(110)-oriented Pd2Sr2Zn3 surface (space group C2/m), 11.4 Å thin film by HSEsol (remark: doubtful: it includes the strain energy of another functional's geometry) -> surface formation energy 1.06 J/m^2
BPd4Pt2Y2 (space group I4/mmm), neutral H interstitial, 36-atom supercell, elemental reference states by rev-vdW-DF2 (remark: doubtful: it includes the strain energy of another functional's geometry) -> E_f 0.82 eV